DFT results

cubic Nb6PtAl (space group Pm-3, No. 200); r2SCAN (remark: the magnetic order is undecided); largest atomic moment: 0.07 μB; magnetisation: 0.07 T; size of the spin polarisation at Fermi level: 20 %; lead of parallel spins over the best other order: 1 meV per magnetic atom
PaMnGe (space group C2/m); r2SCAN, intrinsic part, bands filled at 300 K; spin Hall conductivity in r2SCAN with the spin along its own flow: 307 ħ/e S/cm; spin Hall conductivity in r2SCAN: 65 ħ/e S/cm
trigonal PtCrNbO6 (space group P312, No. 149); HSE06; calculated least direct gap: 2.68 eV
trigonal CaGe2S2 (space group P-3m1, No. 164); PBEsol; energy of formation: -0.97 eV per atom
triclinic LiBa4Ge2ON5 (space group P1, No. 1), (01-1) slab; r2SCAN; surface energy: 0.55 J/m²
Al2BiP (space group I-42d); r2SCAN+rVV10; energy of formation: -0.30 eV per atom
tetragonal Sr2LaV2O7 (space group I4/mmm, No. 139), double counting: following, bands: r2scan, kelvin: 600; r2SCAN+DMFT at 600 K; resistivity's change with a tenth of the assumed scattering rate: 30 %; paramagnet's electronic thermal conductivity at 600 K by DMFT: 4.1 W/(m K)
monoclinic MnPdPt2O6 (space group P2/m, No. 10); r2SCAN+U; net moment: 0.34 μB per atom
rhombohedral LiTaWO6 (space group R3, No. 146); r2SCAN; hydrostatic piezoelectric coefficient: 8.5 pC/N; least principal strain coefficient in a field along the polar axis: -0.5 pC/N; largest piezoelectric shear coefficient: 112.2 pC/N; largest coupling of a shear thickness vibration: 58.6 %
trigonal Y4Si12O5 (space group P-3m1, No. 164); r2SCAN; energy of formation: -1.57 eV per atom
trigonal SrCa3Al3Si5 (space group P3m1, No. 156); linear response in r2SCAN; electron-phonon coupling λ: 0.83
monoclinic Sr3NdO4 (space group P2/c, No. 13); r2SCAN+rVV10; bulk modulus: 110 GPa
tetragonal copper gallium diselenide (CuGaSe2) (space group P-4m2, No. 115), temperature: 300; Boltzmann equation in PET-MAD, on a structure that the potential relaxed and DFT didn't; share of the lattice thermal conductivity that is tunnelling between modes at 300 K by the Boltzmann equation in a learned potential: 1.05 %; share of the heat-carrying phonons' scattering that is by four-phonon collisions at 300 K by the Boltzmann equation in a learned potential: 14.8 %; free path beyond which half of the heat is carried at 300 K by the Boltzmann equation in a learned potential: 140.8 nm; lattice thermal conductivity along a at 300 K by the Boltzmann equation in a learned potential: 7.61 W/(m K); lattice thermal conductivity along b at 300 K by the Boltzmann equation in a learned potential: 7.61 W/(m K); lattice thermal conductivity along c at 300 K by the Boltzmann equation in a learned potential: 6.56 W/(m K)
NaMoSbO4F2 (space group P-421m); r2SCAN+rVV10; calculated least direct gap: 3.12 eV
orthorhombic PdAl4 (space group Ccce, No. 68); r2SCAN; density: 4.11 g/cm³; energy above competing phases: 215 meV/atom; cohesive energy: 3.88 eV/atom; states at Fermi level: 0.39 per eV per atom
monoclinic MgCd2PI3 (space group Pm, No. 6), (001) slab; r2SCAN+rVV10 (remark: may be polar); surface energy: 0.28 J/m²
trigonal Cu7S3Cl4 (space group P3m1, No. 156); r2SCAN; volume: 18.8 Å³ per atom
orthorhombic TaW2B (space group Cmcm, No. 63), (130) slab; r2SCAN; surface energy: 3.39 J/m²
trigonal HfZr3N4 (space group P-3m1, No. 164), (01-11) slab; r2SCAN; surface energy: 2.22 J/m²
NiF2 (space group Pbcn), (111) surface; r2SCAN; surface energy: 0.81 J/m²
tetragonal MgSnP2 (space group I-42d, No. 122), temperature: 300; Boltzmann equation in PET-MAD, on a structure that the potential relaxed and DFT didn't; mean lattice thermal conductivity at 300 K by the Boltzmann equation in a learned potential: 16.25 W/(m K); lattice thermal conductivity in its best direction at 300 K by the Boltzmann equation in a learned potential: 17.06 W/(m K); lattice thermal conductivity in its worst direction at 300 K by the Boltzmann equation in a learned potential: 15.84 W/(m K); ratio of the best direction's lattice thermal conductivity to the worst's at 300 K by the Boltzmann equation in a learned potential: 1.08; mean lattice thermal conductivity with one isotope of each element at 300 K by the Boltzmann equation in a learned potential: 17.07 W/(m K); mean width of the phonons, as a share of their frequency, at 300 K by the Boltzmann equation in a learned potential: 0.74 %
trigonal Ra4Ba4PtHf7O24 (space group P-3m1, No. 164); r2SCAN+rVV10; volume: 14.9 Å³ per atom
trigonal CuPo (space group P-3m1, No. 164); r2SCAN; density: 8.58 g/cm³; cohesive energy: 2.98 eV/atom; states at Fermi level: 0.438 per eV per atom
triclinic Ba4LuYGa2O10 (space group P-1, No. 2); r2SCAN; density: 6.28 g/cm³; energy above competing phases: -4 meV/atom; cohesive energy: 5.84 eV/atom
monoclinic Li3Ag5Si4P8 (space group P2, No. 3); r2SCAN; net moment: 0.00 μB per atom
rhombohedral Ti5Ag2C3 (space group R-3m, No. 166); PBEsol; resistivity at 300 K: 45.4 μΩ cm
rhombohedral Mg3InAsSe3 (space group R3m, No. 160); r2SCAN; density: 3.84 g/cm³; energy above competing phases: 37 meV/atom; cohesive energy: 3.41 eV/atom
tetragonal HfTaC2 (space group P4/mmm, No. 123); r2SCAN; root-mean-square Fermi velocity: 8.73 10⁵ m/s; plasma frequency along a: 6.44 eV; plasma frequency along b: 6.44 eV; plasma frequency along c: 6.97 eV
monoclinic Nb5C4N (space group C2/m, No. 12); linear response in r2SCAN; electron-phonon coupling λ: 1.19
rhombohedral Fe4CoGa2 (space group R-3m, No. 166); r2SCAN; volume: 12.1 Å³ per atom
Ba2BiF2 (space group I4/mmm); r2SCAN+rVV10; energy of formation: -2.97 eV per atom
CsCuGeTe3 (space group P4cc); HSE06; volume: 39.0 Å³ per atom